Calculated properties

formula & space group & functional & atomic volume [Å³ per atom] \\
\hline
Rb2TcBr6 & Fm-3m & DFT-r2SCAN & 33 \\